Cu3Si2 (C2/m) / r2SCAN / longitudinal wave velocity of the polycrystalline aggregate 5.528 km/s / v_t (polycrystal) 2.760 km/s / θ_D^el 398.5 K